First-principles data

## HgGa4As4Se (Cm), temperature: 300, grain: 20, mass of: Hg, mass: 69.7
Boltzmann equation in r2SCAN, with Hg's mass set to 69.7 results
κl,avg (300 K, BTE, r2SCAN, mass of one element modified): 5.83 W/m·K
lattice thermal conductivity along the most conductive direction at 300 K (BTE, r2SCAN, atomic mass of one element changed): 6.94 W/m·K
r2SCAN BTE phonon thermal conductivity κph in the direction of poorest heat conduction at 300 K, with one element assigned a different mass: 4.87 W/m·K
ratio of maximum to minimum directional lattice thermal conductivity at 300 K from the Boltzmann transport equation with r2SCAN and an altered atomic mass for one element: 1.43
r2SCAN BTE isotope-pure κph at T = 300 K, averaged over directions, with one element assigned a different mass: 5.88 W/m·K
average frequency-normalised phonon broadening at 300 K from Boltzmann transport in r2SCAN with a modified mass for one element: 1.32 %

## Cu2BeSnTe4 (I-4), temperature: 300, mass of: Be, mass: 65.4
Boltzmann equation in r2SCAN, with Be's mass set to 65.4 results
κl,avg (300 K, BTE, r2SCAN, mass of one element modified): 8.45 W/m·K
lattice thermal conductivity along the most conductive direction at 300 K (BTE, r2SCAN, atomic mass of one element changed): 8.87 W/m·K
r2SCAN BTE phonon thermal conductivity κph in the direction of poorest heat conduction at 300 K, with one element assigned a different mass: 7.63 W/m·K
ratio of maximum to minimum directional lattice thermal conductivity at 300 K from the Boltzmann transport equation with r2SCAN and an altered atomic mass for one element: 1.16
r2SCAN BTE isotope-pure κph at T = 300 K, averaged over directions, with one element assigned a different mass: 8.62 W/m·K
average frequency-normalised phonon broadening at 300 K from Boltzmann transport in r2SCAN with a modified mass for one element: 1.04 %

## Mg2TeS (R3m), temperature: 300, grain: 20, mass of: S, mass: 127.6
Boltzmann equation in r2SCAN+rVV10, with S's mass set to 127.6 results
κl,avg (300 K, BTE, r2SCAN, mass of one element modified): 12.29 W/m·K
lattice thermal conductivity along the most conductive direction at 300 K (BTE, r2SCAN, atomic mass of one element changed): 13.04 W/m·K
r2SCAN BTE phonon thermal conductivity κph in the direction of poorest heat conduction at 300 K, with one element assigned a different mass: 10.78 W/m·K
ratio of maximum to minimum directional lattice thermal conductivity at 300 K from the Boltzmann transport equation with r2SCAN and an altered atomic mass for one element: 1.21
r2SCAN BTE isotope-pure κph at T = 300 K, averaged over directions, with one element assigned a different mass: 12.91 W/m·K
average frequency-normalised phonon broadening at 300 K from Boltzmann transport in r2SCAN with a modified mass for one element: 0.89 %

## HgAl2Te4 (I-4), temperature: 300, mass of: Hg, mass: 112.4
Boltzmann equation in r2SCAN+rVV10, with Hg's mass set to 112.4 results
κl,avg (300 K, BTE, r2SCAN, mass of one element modified): 2.45 W/m·K
lattice thermal conductivity along the most conductive direction at 300 K (BTE, r2SCAN, atomic mass of one element changed): 2.46 W/m·K
r2SCAN BTE phonon thermal conductivity κph in the direction of poorest heat conduction at 300 K, with one element assigned a different mass: 2.45 W/m·K
ratio of maximum to minimum directional lattice thermal conductivity at 300 K from the Boltzmann transport equation with r2SCAN and an altered atomic mass for one element: 1.00
r2SCAN BTE isotope-pure κph at T = 300 K, averaged over directions, with one element assigned a different mass: 2.48 W/m·K
average frequency-normalised phonon broadening at 300 K from Boltzmann transport in r2SCAN with a modified mass for one element: 1.20 %

## Al2SbAs (I-42d), temperature: 300, mass of: Al, mass: 69.7
Boltzmann equation in r2SCAN+rVV10, with Al's mass set to 69.7 results
κl,avg (300 K, BTE, r2SCAN, mass of one element modified): 25.33 W/m·K
lattice thermal conductivity along the most conductive direction at 300 K (BTE, r2SCAN, atomic mass of one element changed): 26.06 W/m·K
r2SCAN BTE phonon thermal conductivity κph in the direction of poorest heat conduction at 300 K, with one element assigned a different mass: 23.85 W/m·K
ratio of maximum to minimum directional lattice thermal conductivity at 300 K from the Boltzmann transport equation with r2SCAN and an altered atomic mass for one element: 1.09
r2SCAN BTE isotope-pure κph at T = 300 K, averaged over directions, with one element assigned a different mass: 25.45 W/m·K
average frequency-normalised phonon broadening at 300 K from Boltzmann transport in r2SCAN with a modified mass for one element: 0.45 %

## CaHgO2 (R-3m), temperature: 300, mass of: Hg, mass: 112.4
Boltzmann equation in r2SCAN, with Hg's mass set to 112.4 results
κl,avg (300 K, BTE, r2SCAN, mass of one element modified): 18.12 W/m·K
lattice thermal conductivity along the most conductive direction at 300 K (BTE, r2SCAN, atomic mass of one element changed): 23.20 W/m·K
r2SCAN BTE phonon thermal conductivity κph in the direction of poorest heat conduction at 300 K, with one element assigned a different mass: 15.58 W/m·K
ratio of maximum to minimum directional lattice thermal conductivity at 300 K from the Boltzmann transport equation with r2SCAN and an altered atomic mass for one element: 1.49
r2SCAN BTE isotope-pure κph at T = 300 K, averaged over directions, with one element assigned a different mass: 18.35 W/m·K
average frequency-normalised phonon broadening at 300 K from Boltzmann transport in r2SCAN with a modified mass for one element: 2.04 %

## SrTa2O6 (strontium metatantalate) (Pnma), temperature: 300, mass of: Sr, mass: 20.0
Boltzmann equation in r2SCAN, with Sr's mass set to 20 results
κl,avg (300 K, BTE, r2SCAN, mass of one element modified): 6.24 W/m·K
lattice thermal conductivity along the most conductive direction at 300 K (BTE, r2SCAN, atomic mass of one element changed): 10.62 W/m·K
r2SCAN BTE phonon thermal conductivity κph in the direction of poorest heat conduction at 300 K, with one element assigned a different mass: 3.79 W/m·K
ratio of maximum to minimum directional lattice thermal conductivity at 300 K from the Boltzmann transport equation with r2SCAN and an altered atomic mass for one element: 2.80
r2SCAN BTE isotope-pure κph at T = 300 K, averaged over directions, with one element assigned a different mass: 6.29 W/m·K
average frequency-normalised phonon broadening at 300 K from Boltzmann transport in r2SCAN with a modified mass for one element: 2.05 %

## Ag2GaAlS4 (I-4), temperature: 300, mass of: Al, mass: 69.7
Boltzmann equation in r2SCAN, with Al's mass set to 69.7 results
κl,avg (300 K, BTE, r2SCAN, mass of one element modified): 1.04 W/m·K
lattice thermal conductivity along the most conductive direction at 300 K (BTE, r2SCAN, atomic mass of one element changed): 1.11 W/m·K
r2SCAN BTE phonon thermal conductivity κph in the direction of poorest heat conduction at 300 K, with one element assigned a different mass: 0.92 W/m·K
ratio of maximum to minimum directional lattice thermal conductivity at 300 K from the Boltzmann transport equation with r2SCAN and an altered atomic mass for one element: 1.20
r2SCAN BTE isotope-pure κph at T = 300 K, averaged over directions, with one element assigned a different mass: 1.05 W/m·K
average frequency-normalised phonon broadening at 300 K from Boltzmann transport in r2SCAN with a modified mass for one element: 3.66 %

## MgCdSi2P4 (I-4), temperature: 300, mass of: Cd, mass: 200.6
Boltzmann equation in r2SCAN, with Cd's mass set to 200.6 results
κl,avg (300 K, BTE, r2SCAN, mass of one element modified): 11.79 W/m·K
lattice thermal conductivity along the most conductive direction at 300 K (BTE, r2SCAN, atomic mass of one element changed): 12.22 W/m·K
r2SCAN BTE phonon thermal conductivity κph in the direction of poorest heat conduction at 300 K, with one element assigned a different mass: 10.92 W/m·K
ratio of maximum to minimum directional lattice thermal conductivity at 300 K from the Boltzmann transport equation with r2SCAN and an altered atomic mass for one element: 1.12
r2SCAN BTE isotope-pure κph at T = 300 K, averaged over directions, with one element assigned a different mass: 12.19 W/m·K
average frequency-normalised phonon broadening at 300 K from Boltzmann transport in r2SCAN with a modified mass for one element: 0.77 %

## Gd3InO6 (R-3), temperature: 300, mass of: Gd, mass: 88.9
Boltzmann equation in r2SCAN, with Gd's mass set to 88.9 results
remark: without scattering by spins
κl,avg (300 K, BTE, r2SCAN, mass of one element modified): 10.74 W/m·K
lattice thermal conductivity along the most conductive direction at 300 K (BTE, r2SCAN, atomic mass of one element changed): 11.10 W/m·K
r2SCAN BTE phonon thermal conductivity κph in the direction of poorest heat conduction at 300 K, with one element assigned a different mass: 10.01 W/m·K
ratio of maximum to minimum directional lattice thermal conductivity at 300 K from the Boltzmann transport equation with r2SCAN and an altered atomic mass for one element: 1.11
r2SCAN BTE isotope-pure κph at T = 300 K, averaged over directions, with one element assigned a different mass: 10.77 W/m·K
a-axis lattice thermal conductivity κ_lat at 300 K with mass substitution on one element (r2SCAN, phonon BTE): 11.10 W/m·K

## Sc2SiTe (R-3m), temperature: 300, mass of: Te, mass: 28.1
Boltzmann equation in r2SCAN+rVV10, with Te's mass set to 28.1 results
remark: without scattering by electrons; metallic, and in good metals electrons carry most of the heat; the lattice part leaves out scattering by electrons, so may be too high
κl,avg (300 K, BTE, r2SCAN, mass of one element modified): 21.60 W/m·K
lattice thermal conductivity along the most conductive direction at 300 K (BTE, r2SCAN, atomic mass of one element changed): 22.19 W/m·K
r2SCAN BTE phonon thermal conductivity κph in the direction of poorest heat conduction at 300 K, with one element assigned a different mass: 20.43 W/m·K
ratio of maximum to minimum directional lattice thermal conductivity at 300 K from the Boltzmann transport equation with r2SCAN and an altered atomic mass for one element: 1.09
r2SCAN BTE isotope-pure κph at T = 300 K, averaged over directions, with one element assigned a different mass: 21.80 W/m·K
a-axis lattice thermal conductivity κ_lat at 300 K with mass substitution on one element (r2SCAN, phonon BTE): 22.19 W/m·K

## Zn2SnSiN4 (Pmn2_1), temperature: 300, mass of: N, mass: 56.0
Boltzmann equation in r2SCAN, with N's mass set to 56 results
κl,avg (300 K, BTE, r2SCAN, mass of one element modified): 26.34 W/m·K
lattice thermal conductivity along the most conductive direction at 300 K (BTE, r2SCAN, atomic mass of one element changed): 29.23 W/m·K
r2SCAN BTE phonon thermal conductivity κph in the direction of poorest heat conduction at 300 K, with one element assigned a different mass: 22.05 W/m·K
ratio of maximum to minimum directional lattice thermal conductivity at 300 K from the Boltzmann transport equation with r2SCAN and an altered atomic mass for one element: 1.33
r2SCAN BTE isotope-pure κph at T = 300 K, averaged over directions, with one element assigned a different mass: 27.21 W/m·K
average frequency-normalised phonon broadening at 300 K from Boltzmann transport in r2SCAN with a modified mass for one element: 0.45 %

## Cu2GeTeS2 (Imm2), temperature: 300, mass of: Te, mass: 79.0
Boltzmann equation in r2SCAN, with Te's mass set to 79 results
κl,avg (300 K, BTE, r2SCAN, mass of one element modified): 5.11 W/m·K
lattice thermal conductivity along the most conductive direction at 300 K (BTE, r2SCAN, atomic mass of one element changed): 6.18 W/m·K
r2SCAN BTE phonon thermal conductivity κph in the direction of poorest heat conduction at 300 K, with one element assigned a different mass: 4.55 W/m·K
ratio of maximum to minimum directional lattice thermal conductivity at 300 K from the Boltzmann transport equation with r2SCAN and an altered atomic mass for one element: 1.36
r2SCAN BTE isotope-pure κph at T = 300 K, averaged over directions, with one element assigned a different mass: 5.15 W/m·K
average frequency-normalised phonon broadening at 300 K from Boltzmann transport in r2SCAN with a modified mass for one element: 2.86 %

## Er3B5O12 (Pmna), temperature: 300, grain: 20, mass of: Er, mass: 45.0
Boltzmann equation in r2SCAN, with Er's mass set to 45 results
κl,avg (300 K, BTE, r2SCAN, mass of one element modified): 10.25 W/m·K
r2SCAN BTE isotope-pure κph at T = 300 K, averaged over directions, with one element assigned a different mass: 10.43 W/m·K
average frequency-normalised phonon broadening at 300 K from Boltzmann transport in r2SCAN with a modified mass for one element: 0.94 %
wave-like tunneling fraction of the lattice thermal conductivity at 300 K from the Boltzmann transport equation in r2SCAN with the mass of one element altered: 9.49 %
four-phonon contribution to the total scattering rate of heat-carrying phonons at 300 K with one element's mass modified (BTE, r2SCAN): 4.4 %
κ-weighted median phonon MFP at 300 K with mass substitution on one element (Boltzmann transport, r2SCAN meta-GGA): 63.8 nm

## La2Pd2O7 (Fd-3m), temperature: 300, mass of: La, mass: 45.0
Boltzmann equation in r2SCAN, with La's mass set to 45 results
κl,avg (300 K, BTE, r2SCAN, mass of one element modified): 10.61 W/m·K
lattice thermal conductivity along the most conductive direction at 300 K (BTE, r2SCAN, atomic mass of one element changed): 10.61 W/m·K
r2SCAN BTE phonon thermal conductivity κph in the direction of poorest heat conduction at 300 K, with one element assigned a different mass: 10.61 W/m·K
ratio of maximum to minimum directional lattice thermal conductivity at 300 K from the Boltzmann transport equation with r2SCAN and an altered atomic mass for one element: 1.00
r2SCAN BTE isotope-pure κph at T = 300 K, averaged over directions, with one element assigned a different mass: 10.69 W/m·K
average frequency-normalised phonon broadening at 300 K from Boltzmann transport in r2SCAN with a modified mass for one element: 1.65 %

## Gd3AlO (Pm-3m), temperature: 300, mass of: O, mass: 100.0
Boltzmann equation in r2SCAN, with O's mass set to 100 results
remark: without scattering by electrons or spins; metallic, and in good metals electrons carry most of the heat; the lattice part leaves out scattering by electrons, so may be too high
κl,avg (300 K, BTE, r2SCAN, mass of one element modified): 6.09 W/m·K
lattice thermal conductivity along the most conductive direction at 300 K (BTE, r2SCAN, atomic mass of one element changed): 6.09 W/m·K
r2SCAN BTE phonon thermal conductivity κph in the direction of poorest heat conduction at 300 K, with one element assigned a different mass: 6.09 W/m·K
ratio of maximum to minimum directional lattice thermal conductivity at 300 K from the Boltzmann transport equation with r2SCAN and an altered atomic mass for one element: 1.00
r2SCAN BTE isotope-pure κph at T = 300 K, averaged over directions, with one element assigned a different mass: 6.18 W/m·K
a-axis lattice thermal conductivity κ_lat at 300 K with mass substitution on one element (r2SCAN, phonon BTE): 6.09 W/m·K

## chalcopyrite CdSiAs2 (I-42d), temperature: 300, mass of: Cd, mass: 24.3
Boltzmann equation in r2SCAN, with Cd's mass set to 24.3 results
κl,avg (300 K, BTE, r2SCAN, mass of one element modified): 16.64 W/m·K
lattice thermal conductivity along the most conductive direction at 300 K (BTE, r2SCAN, atomic mass of one element changed): 17.36 W/m·K
r2SCAN BTE phonon thermal conductivity κph in the direction of poorest heat conduction at 300 K, with one element assigned a different mass: 15.19 W/m·K
ratio of maximum to minimum directional lattice thermal conductivity at 300 K from the Boltzmann transport equation with r2SCAN and an altered atomic mass for one element: 1.14
r2SCAN BTE isotope-pure κph at T = 300 K, averaged over directions, with one element assigned a different mass: 16.73 W/m·K
average frequency-normalised phonon broadening at 300 K from Boltzmann transport in r2SCAN with a modified mass for one element: 0.66 %

## Mg3WN4 (Pmn2_1), temperature: 300, mass of: W, mass: 28.0
Boltzmann equation in r2SCAN, with W's mass set to 28 results
κl,avg (300 K, BTE, r2SCAN, mass of one element modified): 44.25 W/m·K
lattice thermal conductivity along the most conductive direction at 300 K (BTE, r2SCAN, atomic mass of one element changed): 47.64 W/m·K
r2SCAN BTE phonon thermal conductivity κph in the direction of poorest heat conduction at 300 K, with one element assigned a different mass: 40.13 W/m·K
ratio of maximum to minimum directional lattice thermal conductivity at 300 K from the Boltzmann transport equation with r2SCAN and an altered atomic mass for one element: 1.19
r2SCAN BTE isotope-pure κph at T = 300 K, averaged over directions, with one element assigned a different mass: 46.85 W/m·K
average frequency-normalised phonon broadening at 300 K from Boltzmann transport in r2SCAN with a modified mass for one element: 0.62 %

## Zr3WN6 (Cmc21), temperature: 300, mass of: Zr, mass: 178.5
Boltzmann equation in r2SCAN, with Zr's mass set to 178.5 results
κl,avg (300 K, BTE, r2SCAN, mass of one element modified): 6.19 W/m·K
lattice thermal conductivity along the most conductive direction at 300 K (BTE, r2SCAN, atomic mass of one element changed): 7.43 W/m·K
r2SCAN BTE phonon thermal conductivity κph in the direction of poorest heat conduction at 300 K, with one element assigned a different mass: 4.42 W/m·K
ratio of maximum to minimum directional lattice thermal conductivity at 300 K from the Boltzmann transport equation with r2SCAN and an altered atomic mass for one element: 1.68
r2SCAN BTE isotope-pure κph at T = 300 K, averaged over directions, with one element assigned a different mass: 6.28 W/m·K
average frequency-normalised phonon broadening at 300 K from Boltzmann transport in r2SCAN with a modified mass for one element: 1.60 %

## CuBe2GaTe4 (I-42m), temperature: 300, mass of: Be, mass: 65.4
Boltzmann equation in r2SCAN, with Be's mass set to 65.4 results
κl,avg (300 K, BTE, r2SCAN, mass of one element modified): 15.99 W/m·K
lattice thermal conductivity along the most conductive direction at 300 K (BTE, r2SCAN, atomic mass of one element changed): 16.71 W/m·K
r2SCAN BTE phonon thermal conductivity κph in the direction of poorest heat conduction at 300 K, with one element assigned a different mass: 14.55 W/m·K
ratio of maximum to minimum directional lattice thermal conductivity at 300 K from the Boltzmann transport equation with r2SCAN and an altered atomic mass for one element: 1.15
r2SCAN BTE isotope-pure κph at T = 300 K, averaged over directions, with one element assigned a different mass: 16.53 W/m·K
average frequency-normalised phonon broadening at 300 K from Boltzmann transport in r2SCAN with a modified mass for one element: 0.60 %

## MgBe2S3 (Cc), temperature: 300, mass of: S, mass: 79.0
Boltzmann equation in r2SCAN, with S's mass set to 79 results
κl,avg (300 K, BTE, r2SCAN, mass of one element modified): 23.39 W/m·K
lattice thermal conductivity along the most conductive direction at 300 K (BTE, r2SCAN, atomic mass of one element changed): 23.93 W/m·K
r2SCAN BTE phonon thermal conductivity κph in the direction of poorest heat conduction at 300 K, with one element assigned a different mass: 22.82 W/m·K
ratio of maximum to minimum directional lattice thermal conductivity at 300 K from the Boltzmann transport equation with r2SCAN and an altered atomic mass for one element: 1.05
r2SCAN BTE isotope-pure κph at T = 300 K, averaged over directions, with one element assigned a different mass: 24.41 W/m·K
average frequency-normalised phonon broadening at 300 K from Boltzmann transport in r2SCAN with a modified mass for one element: 0.64 %

## Nb3SiN (Cmcm), temperature: 300, grain: 20, mass of: N, mass: 92.9
Boltzmann equation in r2SCAN, with N's mass set to 92.9 results
remark: without scattering by electrons; metallic, and in good metals electrons carry most of the heat; the lattice part leaves out scattering by electrons, so may be too high
κl,avg (300 K, BTE, r2SCAN, mass of one element modified): 13.98 W/m·K
lattice thermal conductivity along the most conductive direction at 300 K (BTE, r2SCAN, atomic mass of one element changed): 16.38 W/m·K
r2SCAN BTE phonon thermal conductivity κph in the direction of poorest heat conduction at 300 K, with one element assigned a different mass: 10.31 W/m·K
ratio of maximum to minimum directional lattice thermal conductivity at 300 K from the Boltzmann transport equation with r2SCAN and an altered atomic mass for one element: 1.59
r2SCAN BTE isotope-pure κph at T = 300 K, averaged over directions, with one element assigned a different mass: 14.06 W/m·K
a-axis lattice thermal conductivity κ_lat at 300 K with mass substitution on one element (r2SCAN, phonon BTE): 16.38 W/m·K

## In2Si2O7 (C2/m), temperature: 300, mass of: In, mass: 16.0
Boltzmann equation in r2SCAN, with In's mass set to 16 results
κl,avg (300 K, BTE, r2SCAN, mass of one element modified): 14.01 W/m·K
lattice thermal conductivity along the most conductive direction at 300 K (BTE, r2SCAN, atomic mass of one element changed): 16.26 W/m·K
r2SCAN BTE phonon thermal conductivity κph in the direction of poorest heat conduction at 300 K, with one element assigned a different mass: 12.58 W/m·K
ratio of maximum to minimum directional lattice thermal conductivity at 300 K from the Boltzmann transport equation with r2SCAN and an altered atomic mass for one element: 1.29
r2SCAN BTE isotope-pure κph at T = 300 K, averaged over directions, with one element assigned a different mass: 14.04 W/m·K
average frequency-normalised phonon broadening at 300 K from Boltzmann transport in r2SCAN with a modified mass for one element: 1.64 %

## AgZn2GaS4 (I-42m), temperature: 300, mass of: Ag, mass: 65.4
Boltzmann equation in r2SCAN, with Ag's mass set to 65.4 results
κl,avg (300 K, BTE, r2SCAN, mass of one element modified): 6.76 W/m·K
lattice thermal conductivity along the most conductive direction at 300 K (BTE, r2SCAN, atomic mass of one element changed): 7.02 W/m·K
r2SCAN BTE phonon thermal conductivity κph in the direction of poorest heat conduction at 300 K, with one element assigned a different mass: 6.26 W/m·K
ratio of maximum to minimum directional lattice thermal conductivity at 300 K from the Boltzmann transport equation with r2SCAN and an altered atomic mass for one element: 1.12
r2SCAN BTE isotope-pure κph at T = 300 K, averaged over directions, with one element assigned a different mass: 6.84 W/m·K
average frequency-normalised phonon broadening at 300 K from Boltzmann transport in r2SCAN with a modified mass for one element: 2.40 %

## HgBeTe2 (I-42d), temperature: 300, mass of: Hg, mass: 65.4
Boltzmann equation in r2SCAN, with Hg's mass set to 65.4 results
κl,avg (300 K, BTE, r2SCAN, mass of one element modified): 3.33 W/m·K
lattice thermal conductivity along the most conductive direction at 300 K (BTE, r2SCAN, atomic mass of one element changed): 3.52 W/m·K
r2SCAN BTE phonon thermal conductivity κph in the direction of poorest heat conduction at 300 K, with one element assigned a different mass: 2.96 W/m·K
ratio of maximum to minimum directional lattice thermal conductivity at 300 K from the Boltzmann transport equation with r2SCAN and an altered atomic mass for one element: 1.19
r2SCAN BTE isotope-pure κph at T = 300 K, averaged over directions, with one element assigned a different mass: 3.37 W/m·K
average frequency-normalised phonon broadening at 300 K from Boltzmann transport in r2SCAN with a modified mass for one element: 1.80 %

## La3GaO6 (Cmc2_1), temperature: 300, mass of: Ga, mass: 300.0
Boltzmann equation in r2SCAN, with Ga's mass set to 300 results
κl,avg (300 K, BTE, r2SCAN, mass of one element modified): 3.08 W/m·K
lattice thermal conductivity along the most conductive direction at 300 K (BTE, r2SCAN, atomic mass of one element changed): 3.81 W/m·K
r2SCAN BTE phonon thermal conductivity κph in the direction of poorest heat conduction at 300 K, with one element assigned a different mass: 2.34 W/m·K
ratio of maximum to minimum directional lattice thermal conductivity at 300 K from the Boltzmann transport equation with r2SCAN and an altered atomic mass for one element: 1.63
r2SCAN BTE isotope-pure κph at T = 300 K, averaged over directions, with one element assigned a different mass: 3.09 W/m·K
average frequency-normalised phonon broadening at 300 K from Boltzmann transport in r2SCAN with a modified mass for one element: 2.64 %

## AgAlSiSe4 (I-4), temperature: 300, mass of: Ag, mass: 63.5
Boltzmann equation in r2SCAN+rVV10, with Ag's mass set to 63.5 results
κl,avg (300 K, BTE, r2SCAN, mass of one element modified): 2.25 W/m·K
lattice thermal conductivity along the most conductive direction at 300 K (BTE, r2SCAN, atomic mass of one element changed): 2.34 W/m·K
r2SCAN BTE phonon thermal conductivity κph in the direction of poorest heat conduction at 300 K, with one element assigned a different mass: 2.20 W/m·K
ratio of maximum to minimum directional lattice thermal conductivity at 300 K from the Boltzmann transport equation with r2SCAN and an altered atomic mass for one element: 1.07
r2SCAN BTE isotope-pure κph at T = 300 K, averaged over directions, with one element assigned a different mass: 2.27 W/m·K
average frequency-normalised phonon broadening at 300 K from Boltzmann transport in r2SCAN with a modified mass for one element: 2.18 %

## Sr3SbBO3 (P6_3/mmc), temperature: 300, mass of: Sb, mass: 35.6
Boltzmann equation in r2SCAN+rVV10, with Sb's mass set to 35.6 results
κl,avg (300 K, BTE, r2SCAN, mass of one element modified): 3.60 W/m·K
lattice thermal conductivity along the most conductive direction at 300 K (BTE, r2SCAN, atomic mass of one element changed): 3.74 W/m·K
r2SCAN BTE phonon thermal conductivity κph in the direction of poorest heat conduction at 300 K, with one element assigned a different mass: 3.33 W/m·K
ratio of maximum to minimum directional lattice thermal conductivity at 300 K from the Boltzmann transport equation with r2SCAN and an altered atomic mass for one element: 1.13
r2SCAN BTE isotope-pure κph at T = 300 K, averaged over directions, with one element assigned a different mass: 3.65 W/m·K
average frequency-normalised phonon broadening at 300 K from Boltzmann transport in r2SCAN with a modified mass for one element: 2.01 %

## CdIn4P4S (R3m), temperature: 300, grain: 20, mass of: Cd, mass: 24.0
Boltzmann equation in r2SCAN+rVV10, with Cd's mass set to 24 results
κl,avg (300 K, BTE, r2SCAN, mass of one element modified): 23.17 W/m·K
lattice thermal conductivity along the most conductive direction at 300 K (BTE, r2SCAN, atomic mass of one element changed): 27.33 W/m·K
r2SCAN BTE phonon thermal conductivity κph in the direction of poorest heat conduction at 300 K, with one element assigned a different mass: 14.84 W/m·K
ratio of maximum to minimum directional lattice thermal conductivity at 300 K from the Boltzmann transport equation with r2SCAN and an altered atomic mass for one element: 1.84
r2SCAN BTE isotope-pure κph at T = 300 K, averaged over directions, with one element assigned a different mass: 23.28 W/m·K
average frequency-normalised phonon broadening at 300 K from Boltzmann transport in r2SCAN with a modified mass for one element: 0.74 %

## chalcopyrite BeGeP2, temperature: 300, mass of: Be, mass: 27.0
Boltzmann equation in r2SCAN, with Be's mass set to 27 results
κl,avg (300 K, BTE, r2SCAN, mass of one element modified): 49.58 W/m·K
lattice thermal conductivity along the most conductive direction at 300 K (BTE, r2SCAN, atomic mass of one element changed): 52.19 W/m·K
r2SCAN BTE phonon thermal conductivity κph in the direction of poorest heat conduction at 300 K, with one element assigned a different mass: 48.27 W/m·K
ratio of maximum to minimum directional lattice thermal conductivity at 300 K from the Boltzmann transport equation with r2SCAN and an altered atomic mass for one element: 1.08
r2SCAN BTE isotope-pure κph at T = 300 K, averaged over directions, with one element assigned a different mass: 53.26 W/m·K
average frequency-normalised phonon broadening at 300 K from Boltzmann transport in r2SCAN with a modified mass for one element: 0.40 %

## AgTa3O8 (P2_1/c), temperature: 300, mass of: Ag, mass: 23.0
Boltzmann equation in r2SCAN, with Ag's mass set to 23 results
κl,avg (300 K, BTE, r2SCAN, mass of one element modified): 2.74 W/m·K
lattice thermal conductivity along the most conductive direction at 300 K (BTE, r2SCAN, atomic mass of one element changed): 3.87 W/m·K
r2SCAN BTE phonon thermal conductivity κph in the direction of poorest heat conduction at 300 K, with one element assigned a different mass: 1.88 W/m·K
ratio of maximum to minimum directional lattice thermal conductivity at 300 K from the Boltzmann transport equation with r2SCAN and an altered atomic mass for one element: 2.06
r2SCAN BTE isotope-pure κph at T = 300 K, averaged over directions, with one element assigned a different mass: 2.74 W/m·K
average frequency-normalised phonon broadening at 300 K from Boltzmann transport in r2SCAN with a modified mass for one element: 2.49 %

## Mg2NiTa2O8 (C2/m), temperature: 300, grain: 50, mass of: Ta, mass: 45.0
Boltzmann equation in r2SCAN, with Ta's mass set to 45 results
remark: without scattering by spins
κl,avg (300 K, BTE, r2SCAN, mass of one element modified): 10.08 W/m·K
lattice thermal conductivity along the most conductive direction at 300 K (BTE, r2SCAN, atomic mass of one element changed): 14.18 W/m·K
r2SCAN BTE phonon thermal conductivity κph in the direction of poorest heat conduction at 300 K, with one element assigned a different mass: 5.48 W/m·K
ratio of maximum to minimum directional lattice thermal conductivity at 300 K from the Boltzmann transport equation with r2SCAN and an altered atomic mass for one element: 2.59
r2SCAN BTE isotope-pure κph at T = 300 K, averaged over directions, with one element assigned a different mass: 10.17 W/m·K
a-axis lattice thermal conductivity κ_lat at 300 K with mass substitution on one element (r2SCAN, phonon BTE): 6.54 W/m·K